Relaxed structures from a DFT study of these cases:
- a Ga vacancy with added H near the interface of SiO2 on the polar faces of GaN
- a Ga vacancy near the interface of SiO2 on the polar faces of GaN

They can include metastable forms and reference structures, such as a clean host or a free molecule. Learned potentials proposed many of the starting structures, and made any amorphous part.

A periodic cell (Ga78H7N75O73Si33, charge +2), relaxed in r2SCAN:
266
Lattice="11.4786 0 0 -0.4415 11.4701 0 0.483 -0.349 25.1699" pbc="T T T"
N 2.292 8.86 0.425
N 8.449 7.215 0.505
N 4.586 11.126 0.594
N 9.371 4.196 0.697
N 6.239 4.898 0.738
N 3.214 5.746 0.708
N 0.105 6.492 0.704
N 5.401 8.024 0.673
N 1.878 0.473 0.841
N 0.998 3.482 0.846
N 10.698 9.573 0.821
N 7.714 10.368 0.837
N 10.306 1.2 0.902
N 7.188 1.942 0.887
N 4.096 2.735 0.95
Ga 1.866 7.074 1.245
Ga 10.241 7.746 1.24
Ga 4.061 9.358 1.198
Ga 3.708 0.894 1.333
Ga 8.006 5.448 1.257
Ga 7.188 8.562 1.308
Ga 1.017 10.1 1.304
Ga 6.752 0.128 1.368
Ga 8.969 2.445 1.426
Ga 2.75 4.009 1.426
Ga 11.111 4.754 1.351
Ga 4.986 6.22 1.359
Ga 0.555 1.716 1.491
Ga 5.868 3.2 1.508
Ga 9.446 10.901 1.483
N 1.883 7.054 3.237
N 10.239 7.785 3.238
N 4.079 9.33 3.205
N 6.743 0.136 3.329
N 3.665 0.904 3.32
N 11.136 4.734 3.318
N 8.048 5.504 3.25
N 4.974 6.267 3.307
N 7.178 8.547 3.267
N 1.008 10.081 3.274
N 0.572 1.688 3.419
N 8.943 2.448 3.386
N 5.856 3.201 3.426
N 2.755 3.986 3.364
N 9.409 10.856 3.412
Ga 3.2 5.78 3.93
Ga 0.106 6.534 3.893
Ga 8.493 7.271 3.922
Ga 5.403 8.064 3.9
Ga 2.336 8.823 3.908
Ga 10.73 9.548 3.938
Ga 4.537 11.094 3.936
Ga 1.903 0.385 3.955
Ga 10.277 1.178 4.018
Ga 7.18 1.911 3.998
Ga 4.074 2.689 3.992
Ga 0.988 3.484 3.989
Ga 9.364 4.251 3.956
Ga 6.306 5.005 3.966
Ga 7.624 10.328 3.952
N 1.887 0.386 5.917
N 7.165 1.929 5.94
N 4.068 2.704 5.95
N 0.987 3.469 5.931
N 9.359 4.255 5.916
N 6.293 5.011 5.918
N 3.212 5.769 5.886
N 0.11 6.529 5.878
N 8.489 7.28 5.888
N 5.411 8.064 5.881
N 2.331 8.83 5.872
N 10.734 9.56 5.899
N 7.624 10.338 5.907
N 4.54 11.111 5.897
N 10.276 1.169 5.97
Ga 3.645 0.898 6.55
Ga 8.929 2.459 6.536
Ga 11.135 4.738 6.526
Ga 4.97 6.285 6.535
Ga 1.89 7.047 6.492
Ga 10.247 7.798 6.537
Ga 9.397 10.825 6.543
Ga 6.746 0.14 6.558
Ga 0.584 1.675 6.563
Ga 5.849 3.226 6.554
Ga 2.741 4 6.552
Ga 8.038 5.519 6.593
Ga 7.169 8.563 6.567
Ga 4.097 9.334 6.557
Ga 1.004 10.085 6.567
N 1.911 7.039 8.433
N 6.766 0.148 8.518
N 3.636 0.914 8.504
N 0.604 1.665 8.524
N 8.918 2.456 8.467
N 5.841 3.235 8.506
N 2.712 4.012 8.505
N 11.136 4.71 8.48
N 4.959 6.215 8.5
N 10.24 7.791 8.5
N 7.323 8.603 8.472
N 4.004 9.435 8.459
N 0.995 10.09 8.55
N 9.436 10.816 8.497
N 8.021 5.506 8.562
H 5.195 7.158 8.826
Ga 10.264 1.175 9.026
Ga 0.144 6.51 9.002
Ga 7.163 1.948 9.139
Ga 4.055 2.729 9.072
Ga 9.365 4.218 9.139
Ga 2.344 8.789 9.136
Ga 4.556 11.125 9.128
Ga 1.909 0.391 9.235
Ga 0.973 3.45 9.197
Ga 3.193 5.769 9.19
Ga 8.463 7.277 9.234
Ga 10.729 9.533 9.223
Ga 7.651 10.334 9.186
Ga 6.27 4.978 9.266
N 10.233 1.178 10.9
N 0.231 6.517 10.871
N 3.989 2.748 10.955
N 7.13 1.945 11.086
N 9.359 4.203 11.074
N 3.237 5.753 11.125
N 2.392 8.789 11.078
N 7.744 10.354 11.129
N 4.546 11.134 11.1
N 0.901 3.422 11.223
N 8.511 7.263 11.197
N 1.933 0.399 11.285
N 6.217 4.939 11.267
N 10.795 9.478 11.254
Ga 4.172 9.305 11.467
Ga 11.103 4.836 11.626
N 5.497 8.038 11.601
Ga 6.798 0.147 11.714
Ga 3.759 1.026 11.748
Ga 0.43 1.553 11.732
Ga 8.922 2.411 11.681
Ga 5.724 3.101 11.748
Ga 10.347 7.591 11.695
Ga 9.537 10.9 11.703
Ga 2.72 3.978 11.796
Ga 8.016 5.444 11.79
Ga 1.905 7.012 11.753
Ga 1.108 10.027 11.916
Ga 4.932 6.246 12.02
Ga 7.283 8.613 11.952
O 10.648 6.053 13.065
O 10.964 0.332 13.195
O 4.893 2.028 13.207
H 2.742 3.929 13.328
H 1.693 6.924 13.281
O 8.956 2.006 13.442
O 6.682 -0.177 13.455
O 8.203 5.294 13.57
O 7.535 8.979 13.73
O 1.474 9.747 13.655
O 4.8 6.255 13.855
Si 9.841 0.951 14.28
Si 9.62 5.581 14.264
Si 7.114 10.379 14.451
Si 4.973 2.417 14.818
O 8.515 11.164 14.805
O 6.075 3.624 14.873
O 3.158 8.043 14.858
Si 2.392 9.475 14.94
O 10.175 4.254 14.967
O 3.563 10.609 14.955
Si 3.918 6.647 15.16
O 3.518 2.914 15.318
O 2.785 5.474 15.327
O 9.63 6.835 15.281
O 10.607 1.692 15.483
O 5.431 1.182 15.739
O 0.995 3.487 15.719
O 6.112 10.234 15.727
Si 10.904 3.214 15.966
Si 2.502 4.003 15.956
O 7.367 5.852 16.022
Si 4.739 11.063 15.988
Si 6.785 4.32 16.166
O 1.541 9.532 16.295
Si 8.521 6.949 16.445
O 4.753 6.789 16.571
O 7.914 3.307 16.708
O 8.188 8.526 16.655
O 10.504 9.867 16.854
O 5.621 4.45 17.293
O 10.352 3.364 17.493
O 2.676 4.108 17.532
Si 0.496 9.579 17.506
Si 9.025 9.65 17.494
O 4.221 10.794 17.491
O 8.114 10.974 17.683
Si 5.274 5.931 17.88
O 9.119 6.466 17.867
Si 8.819 3.207 18.063
O 0.522 8.158 18.302
O 0.923 10.782 18.523
O 6.61 6.436 18.689
O 8.573 1.819 18.832
Si 2.757 4.869 18.94
Si 4.873 -0.171 19.018
Si 8.008 0.317 18.993
O 4.079 5.812 18.955
O 9.372 9.184 19.013
O 6.415 0.282 19.133
O 8.351 4.365 19.105
Si 8.142 5.974 19.069
O 1.464 5.804 19.195
O 3.983 1.166 19.268
Si 0.995 7.299 19.595
Si 1.184 -0.143 20.047
O 2.888 3.66 19.98
O 4.027 10.066 20.019
O 2.272 8.049 20.247
O 1.623 1.401 20.259
Si 3.1 2.094 20.27
O 8.136 11.071 20.341
Si 9.423 10.1 20.358
O 8.606 6.626 20.464
O 10.686 11.1 20.469
O 11.242 7.134 20.657
Si 2.863 9.387 20.935
O 1.673 10.475 21.057
Si 9.78 7.37 21.296
O 9.484 8.954 21.485
O 3.918 2.169 21.666
O 5.416 0.069 22.311
O 3.243 8.965 22.473
Si 4.812 1.478 22.785
O 9.676 6.759 22.828
O 5.72 8.96 23.391
O 4.916 4.463 23.494
O 11.069 4.57 23.534
O 1.124 7.638 23.489
O 9.754 2.22 23.629
O 6.014 2.265 23.558
O 8.37 4.425 23.62
O 2.319 5.029 23.558
O 6.973 6.555 23.646
O 1.121 1.206 23.731
O 7.783 -0.24 23.803
O 4.28 6.898 23.778
O 8.301 8.637 23.827
Si 2.273 8.708 23.764
Ga 5.599 10.694 23.778
O 9.912 10.652 23.825
O 3.712 0.973 23.93
Ga 0.752 5.895 23.9
Si 8.53 7.052 23.928
O 1.594 10.193 23.877
Si 9.79 3.765 24.037
Ga 6.614 4.048 23.951
Ga 10.854 0.895 24.083
Si 3.765 5.38 24.079
Si 5.734 7.558 24.068
Si 2.296 0.27 24.247
Si 8.443 10.171 24.232
H 7.657 1.562 25.03
H 1.487 3.08 24.991
H 11.126 9.348 24.974
H 4.66 2.416 25.105

A periodic cell (Ga78H7N75O73Si33, charge +2), relaxed in r2SCAN:
266
Lattice="11.4786 0 0 -0.4415 11.4701 0 0.483 -0.349 25.1699" pbc="T T T"
N 2.29 8.863 0.426
N 8.448 7.217 0.505
N 4.584 11.128 0.596
N 9.37 4.197 0.699
N 6.239 4.898 0.738
N 3.211 5.749 0.709
N 0.103 6.494 0.705
N 5.4 8.026 0.674
N 1.876 0.476 0.842
N 0.997 3.484 0.847
N 10.696 9.575 0.822
N 7.712 10.369 0.84
N 10.304 1.202 0.905
N 7.186 1.943 0.892
N 4.096 2.739 0.953
Ga 1.864 7.078 1.243
Ga 10.24 7.748 1.24
Ga 4.059 9.36 1.199
Ga 3.706 0.898 1.332
Ga 8.005 5.449 1.256
Ga 7.188 8.562 1.307
Ga 1.014 10.104 1.304
Ga 6.749 0.129 1.369
Ga 8.967 2.447 1.428
Ga 2.749 4.013 1.425
Ga 11.11 4.756 1.351
Ga 4.986 6.221 1.355
Ga 0.554 1.719 1.491
Ga 5.867 3.202 1.51
Ga 9.444 10.902 1.485
N 1.88 7.057 3.236
N 10.238 7.787 3.239
N 4.076 9.331 3.21
N 6.74 0.136 3.333
N 3.662 0.908 3.321
N 11.134 4.735 3.318
N 8.049 5.505 3.251
N 4.974 6.267 3.302
N 7.178 8.547 3.267
N 1.004 10.085 3.273
N 0.569 1.691 3.421
N 8.941 2.449 3.388
N 5.855 3.203 3.43
N 2.753 3.989 3.365
N 9.405 10.857 3.415
Ga 3.2 5.786 3.925
Ga 0.105 6.535 3.895
Ga 8.494 7.27 3.924
Ga 5.404 8.062 3.897
Ga 2.329 8.827 3.907
Ga 10.728 9.549 3.94
Ga 4.532 11.098 3.936
Ga 1.9 0.387 3.956
Ga 10.275 1.179 4.021
Ga 7.179 1.911 4.001
Ga 4.072 2.692 3.994
Ga 0.988 3.487 3.99
Ga 9.364 4.251 3.958
Ga 6.305 5.009 3.964
Ga 7.62 10.326 3.954
N 1.884 0.389 5.918
N 7.163 1.925 5.943
N 0.988 3.47 5.931
N 9.36 4.252 5.916
N 6.3 5.008 5.914
N 3.209 5.774 5.876
N 0.109 6.529 5.878
N 8.492 7.278 5.889
N 5.412 8.059 5.879
N 2.327 8.835 5.873
N 10.73 9.561 5.901
N 7.619 10.333 5.91
N 4.534 11.109 5.902
N 10.274 1.168 5.972
N 4.067 2.707 5.953
Ga 8.928 2.459 6.541
Ga 11.135 4.739 6.53
Ga 1.889 7.047 6.491
Ga 10.248 7.797 6.54
Ga 4.089 9.331 6.509
Ga 9.394 10.823 6.548
Ga 6.744 0.136 6.562
Ga 3.64 0.904 6.551
Ga 0.582 1.678 6.568
Ga 5.85 3.23 6.556
Ga 2.742 4.01 6.554
Ga 8.042 5.518 6.597
Ga 4.972 6.284 6.555
Ga 7.171 8.553 6.567
Ga 0.996 10.089 6.57
N 4.933 6.082 8.449
N 1.916 7.039 8.431
N 6.761 0.14 8.521
N 3.636 0.901 8.508
N 0.6 1.664 8.526
N 8.917 2.454 8.469
N 5.844 3.22 8.504
N 2.695 3.996 8.506
N 11.132 4.709 8.482
N 10.247 7.791 8.5
N 7.334 8.597 8.474
N 4.059 9.375 8.471
N 9.432 10.814 8.5
N 8.026 5.503 8.562
N 1.003 10.089 8.553
H 4.77 8.697 8.766
Ga 10.261 1.173 9.031
Ga 0.147 6.507 9.005
Ga 7.171 1.942 9.148
Ga 4.049 2.725 9.066
Ga 9.363 4.218 9.143
Ga 2.317 8.787 9.145
Ga 4.551 11.148 9.142
Ga 1.901 0.394 9.242
Ga 0.959 3.448 9.206
Ga 3.216 5.771 9.18
Ga 8.466 7.273 9.236
Ga 10.733 9.538 9.222
Ga 7.658 10.331 9.197
Ga 6.266 5.003 9.265
N 10.229 1.18 10.905
N 0.228 6.521 10.873
N 3.987 2.753 10.952
N 7.128 1.945 11.09
N 9.358 4.204 11.078
N 3.231 5.759 11.123
N 2.39 8.797 11.079
N 7.743 10.355 11.134
N 4.539 11.137 11.107
N 0.893 3.425 11.232
N 8.51 7.265 11.198
N 1.929 0.405 11.291
N 6.219 4.944 11.264
N 10.794 9.483 11.256
Ga 4.163 9.315 11.51
Ga 11.1 4.843 11.632
N 5.495 8.052 11.592
Ga 6.799 0.148 11.723
Ga 0.424 1.556 11.742
Ga 8.921 2.415 11.687
Ga 5.723 3.109 11.745
Ga 10.344 7.597 11.697
Ga 9.534 10.903 11.708
Ga 3.755 1.035 11.756
Ga 2.719 3.986 11.788
Ga 8.016 5.448 11.792
Ga 1.902 7.015 11.757
Ga 1.104 10.032 11.921
Ga 4.935 6.259 12.011
Ga 7.282 8.613 11.963
O 10.647 6.057 13.069
O 10.964 0.338 13.199
O 4.894 2.031 13.204
H 2.743 3.93 13.323
H 1.689 6.927 13.282
O 8.951 2.008 13.446
O 6.228 11.275 13.457
O 8.205 5.296 13.572
O 7.556 8.973 13.737
O 1.482 9.745 13.655
O 4.802 6.241 13.847
Si 9.836 0.954 14.284
Si 9.62 5.584 14.268
Si 7.116 10.369 14.452
Si 4.976 2.417 14.817
O 8.51 11.168 14.805
O 6.081 3.621 14.873
O 3.173 8.044 14.854
Si 2.399 9.471 14.942
O 10.176 4.256 14.968
O 3.566 10.61 14.956
Si 3.924 6.643 15.152
O 3.521 2.917 15.312
O 2.783 5.476 15.322
O 9.634 6.836 15.286
O 10.604 1.694 15.488
O 5.434 1.181 15.736
O 0.997 3.486 15.715
O 6.116 10.229 15.73
Si 10.906 3.215 15.967
Si 2.502 4.005 15.952
O 7.372 5.849 16.025
Si 4.744 11.062 15.987
Si 6.79 4.317 16.167
O 1.548 9.523 16.297
Si 8.523 6.948 16.449
O 4.759 6.781 16.564
O 7.92 3.304 16.71
O 8.19 8.525 16.663
O 10.51 9.862 16.854
O 5.626 4.445 17.294
O 10.357 3.367 17.495
O 2.676 4.11 17.528
Si 0.502 9.575 17.507
Si 9.031 9.648 17.496
O 4.225 10.796 17.492
O 8.124 10.974 17.686
Si 5.278 5.928 17.877
O 9.123 6.464 17.871
Si 8.824 3.207 18.066
O 0.526 8.155 18.305
O 0.927 10.78 18.523
O 6.612 6.433 18.689
O 8.579 1.819 18.835
Si 2.76 4.868 18.937
O 4.081 5.813 18.949
Si 4.88 -0.175 19.02
Si 8.015 0.315 18.995
O 9.381 9.184 19.016
O 6.422 0.276 19.135
O 8.353 4.363 19.108
Si 8.144 5.972 19.071
O 1.468 5.8 19.198
O 3.993 1.163 19.275
Si 0.998 7.296 19.597
Si 1.191 -0.144 20.047
O 2.896 3.658 19.975
O 4.033 10.058 20.017
O 1.63 1.4 20.259
Si 3.108 2.093 20.273
O 2.274 8.046 20.251
O 8.144 11.071 20.343
Si 9.431 10.1 20.36
O 8.607 6.626 20.466
O 10.694 11.099 20.473
O 11.245 7.13 20.66
Si 2.868 9.384 20.935
O 1.681 10.476 21.056
Si 9.782 7.369 21.297
O 9.489 8.953 21.487
O 3.922 2.175 21.67
O 5.403 0.066 22.312
O 3.244 8.963 22.474
Si 4.815 1.48 22.788
O 9.677 6.758 22.829
O 5.724 8.963 23.392
O 4.913 4.465 23.498
O 11.068 4.571 23.538
O 1.12 7.644 23.493
O 9.752 2.221 23.633
O 6.02 2.259 23.564
O 8.367 4.426 23.624
O 2.317 5.035 23.558
O 6.972 6.558 23.647
O 1.119 1.21 23.733
O 7.782 -0.237 23.808
O 4.278 6.904 23.781
O 8.304 8.638 23.829
Si 2.272 8.712 23.764
Ga 5.598 10.697 23.774
O 9.912 10.654 23.828
O 3.71 0.983 23.936
Ga 6.61 4.039 23.949
Ga 0.749 5.899 23.899
Si 8.53 7.053 23.928
O 1.597 10.197 23.878
Si 9.787 3.766 24.039
Ga 10.853 0.897 24.083
Si 3.765 5.384 24.078
Si 5.733 7.56 24.068
Si 2.297 0.274 24.247
Si 8.441 10.173 24.234
H 7.652 1.563 25.035
H 1.488 3.082 24.992
H 11.123 9.35 24.975
H 4.661 2.421 25.108

A periodic cell (Ga78H7N75O73Si33), relaxed in r2SCAN:
266
Lattice="11.4786 0 0 -0.4415 11.4701 0 0.483 -0.349 25.1699" pbc="T T T"
N 2.29 8.861 0.425
N 8.449 7.214 0.502
N 4.583 11.125 0.594
N 9.37 4.193 0.691
N 6.238 4.892 0.734
N 3.21 5.745 0.705
N 0.103 6.491 0.704
N 5.401 8.023 0.675
N 1.875 0.474 0.839
N 0.997 3.48 0.842
N 10.697 9.575 0.816
N 7.712 10.366 0.833
N 10.303 1.2 0.9
N 7.187 1.939 0.887
N 4.098 2.736 0.955
Ga 10.242 7.747 1.246
Ga 4.06 9.359 1.205
Ga 3.705 0.897 1.338
Ga 8.004 5.444 1.257
Ga 1.865 7.073 1.25
Ga 7.188 8.56 1.314
Ga 1.015 10.103 1.308
Ga 6.749 0.127 1.373
Ga 8.966 2.443 1.431
Ga 2.75 4.008 1.427
Ga 11.109 4.751 1.355
Ga 4.986 6.214 1.358
Ga 0.552 1.715 1.496
Ga 5.867 3.197 1.515
Ga 9.444 10.901 1.487
N 8.048 5.504 3.243
N 1.88 7.056 3.233
N 10.237 7.786 3.235
N 4.075 9.329 3.207
N 6.74 0.134 3.331
N 3.662 0.905 3.32
N 11.133 4.733 3.314
N 4.972 6.264 3.298
N 7.177 8.546 3.265
N 1.003 10.083 3.27
N 0.569 1.688 3.417
N 8.939 2.447 3.384
N 5.854 3.2 3.428
N 2.751 3.987 3.36
N 9.404 10.856 3.41
Ga 3.199 5.783 3.93
Ga 0.103 6.532 3.899
Ga 8.492 7.268 3.926
Ga 5.401 8.058 3.902
Ga 2.327 8.825 3.91
Ga 10.725 9.549 3.943
Ga 4.531 11.097 3.94
Ga 1.898 0.387 3.96
Ga 10.274 1.179 4.023
Ga 7.177 1.912 4.006
Ga 4.07 2.692 3.998
Ga 0.986 3.485 3.994
Ga 9.361 4.25 3.961
Ga 6.305 5.006 3.966
Ga 7.62 10.326 3.959
N 1.883 0.386 5.915
N 7.161 1.924 5.942
N 4.066 2.705 5.95
N 0.986 3.468 5.926
N 9.358 4.25 5.912
N 6.3 5.006 5.907
N 3.208 5.771 5.871
N 0.109 6.527 5.873
N 8.491 7.276 5.883
N 5.411 8.055 5.876
N 2.326 8.833 5.87
N 10.729 9.56 5.898
N 7.618 10.332 5.908
N 4.534 11.107 5.901
N 10.273 1.166 5.969
Ga 8.927 2.458 6.54
Ga 11.133 4.735 6.53
Ga 1.891 7.042 6.495
Ga 10.248 7.793 6.54
Ga 4.091 9.325 6.509
Ga 9.394 10.82 6.549
Ga 6.744 0.134 6.563
Ga 3.64 0.903 6.553
Ga 0.582 1.677 6.567
Ga 5.848 3.23 6.559
Ga 2.74 4.007 6.558
Ga 8.039 5.516 6.595
Ga 4.971 6.276 6.559
Ga 7.171 8.548 6.567
Ga 0.997 10.085 6.569
N 1.915 7.041 8.425
N 6.759 0.141 8.521
N 3.635 0.905 8.506
N 0.598 1.665 8.523
N 8.916 2.455 8.468
N 5.842 3.225 8.507
N 2.697 4.003 8.5
N 11.128 4.71 8.474
N 4.935 6.1 8.451
N 10.25 7.79 8.495
N 7.331 8.595 8.467
N 4.056 9.377 8.467
N 1.003 10.089 8.549
N 9.43 10.816 8.498
N 8.025 5.505 8.559
H 4.768 8.699 8.761
Ga 10.258 1.174 9.026
Ga 0.149 6.509 9.007
Ga 7.166 1.947 9.144
Ga 4.044 2.736 9.068
Ga 9.361 4.222 9.138
Ga 2.314 8.783 9.147
Ga 4.548 11.149 9.139
Ga 1.9 0.395 9.231
Ga 0.961 3.456 9.196
Ga 3.22 5.781 9.195
Ga 8.462 7.278 9.229
Ga 10.732 9.537 9.212
Ga 7.654 10.325 9.189
Ga 6.259 5.015 9.264
N 10.228 1.177 10.902
N 0.226 6.517 10.869
N 3.984 2.754 10.953
N 7.125 1.946 11.089
N 9.353 4.205 11.074
N 3.231 5.761 11.117
N 2.389 8.795 11.074
N 7.739 10.355 11.129
N 4.536 11.135 11.104
N 0.894 3.424 11.216
N 8.507 7.266 11.197
N 1.927 0.402 11.284
N 6.214 4.951 11.269
N 10.795 9.483 11.251
Ga 4.162 9.304 11.504
Ga 11.101 4.839 11.615
N 5.487 8.054 11.607
Ga 6.797 0.144 11.71
Ga 3.752 1.036 11.737
Ga 0.429 1.564 11.716
Ga 8.92 2.415 11.676
Ga 5.719 3.116 11.732
Ga 10.347 7.592 11.677
Ga 9.533 10.898 11.694
Ga 2.715 3.996 11.803
Ga 8.013 5.448 11.787
Ga 1.901 7.003 11.785
Ga 1.11 10.024 11.909
Ga 4.919 6.264 12.018
Ga 7.274 8.613 11.958
O 10.642 6.039 13.066
O 10.955 0.328 13.199
O 4.89 2.04 13.21
H 2.709 3.933 13.329
H 1.682 6.949 13.294
O 8.964 2.028 13.445
O 6.677 -0.167 13.455
O 8.196 5.296 13.576
O 7.571 8.992 13.732
O 1.496 9.76 13.654
O 4.777 6.226 13.861
Si 9.838 0.959 14.274
Si 9.616 5.583 14.257
Si 7.118 10.384 14.436
Si 4.975 2.426 14.813
O 8.502 11.191 14.822
O 6.089 3.623 14.877
O 3.198 8.069 14.897
Si 2.408 9.483 14.939
O 10.159 4.267 14.997
O 3.56 10.638 14.966
Si 3.924 6.649 15.164
O 3.529 2.935 15.329
O 9.63 6.839 15.28
O 2.775 5.504 15.401
O 10.612 1.698 15.482
O 5.437 1.198 15.746
O 0.996 3.498 15.725
O 6.118 10.24 15.722
Si 10.907 3.217 15.966
Si 2.505 4.014 15.967
O 7.375 5.847 16.037
Si 4.751 11.077 15.981
Si 6.792 4.315 16.167
O 1.543 9.542 16.293
Si 8.526 6.948 16.443
O 4.781 6.79 16.575
O 7.92 3.302 16.72
O 8.19 8.523 16.671
O 10.506 9.873 16.86
O 5.633 4.44 17.301
O 10.361 3.351 17.503
Si 0.503 9.586 17.502
Si 9.027 9.652 17.496
O 4.242 10.805 17.492
O 2.668 4.056 17.553
O 8.115 10.974 17.696
Si 5.28 5.925 17.875
O 9.126 6.464 17.869
Si 8.828 3.204 18.068
O 0.525 8.165 18.303
O 0.928 10.791 18.521
O 6.613 6.425 18.701
O 8.576 1.819 18.846
Si 2.759 4.851 18.939
O 4.08 5.797 18.945
Si 4.879 -0.173 19.022
Si 8.012 0.315 19.006
O 9.378 9.188 19.016
O 8.366 4.363 19.113
Si 8.149 5.972 19.069
O 6.422 0.277 19.157
O 1.467 5.797 19.18
O 3.992 1.166 19.275
Si 1.002 7.292 19.586
Si 1.198 -0.144 20.05
O 2.888 3.662 20.004
O 4.023 10.053 20.006
O 2.282 8.035 20.235
O 1.647 1.394 20.282
Si 3.124 2.097 20.292
Si 9.438 10.102 20.361
O 8.148 11.069 20.351
O 8.612 6.632 20.461
O 10.694 11.11 20.462
O 11.249 7.122 20.651
Si 2.87 9.372 20.934
O 1.671 10.451 21.05
Si 9.79 7.365 21.298
O 9.511 8.953 21.482
O 3.962 2.183 21.668
O 5.35 0.031 22.325
O 3.243 8.934 22.463
Si 4.835 1.468 22.801
O 9.673 6.754 22.823
O 5.733 8.958 23.39
O 4.912 4.464 23.498
O 11.06 4.582 23.53
O 2.319 5.046 23.548
O 1.114 7.65 23.496
O 6.048 2.232 23.569
O 9.768 2.226 23.609
O 8.359 4.415 23.62
O 6.974 6.563 23.642
O 1.116 1.197 23.72
O 7.785 -0.245 23.793
O 4.276 6.908 23.786
O 8.32 8.639 23.818
Si 2.28 8.706 23.767
Ga 5.599 10.695 23.771
O 9.911 10.655 23.816
O 3.698 1.027 23.944
Ga 0.752 5.9 23.911
Si 8.529 7.053 23.93
O 1.629 10.203 23.864
Si 9.786 3.767 24.035
Ga 6.599 4.003 23.955
Ga 10.852 0.897 24.094
Si 3.77 5.382 24.077
Si 5.733 7.558 24.073
Si 2.304 0.282 24.248
Si 8.444 10.173 24.232
H 7.642 1.56 25.031
H 1.488 3.077 24.988
H 11.124 9.347 24.969
H 4.659 2.414 25.11
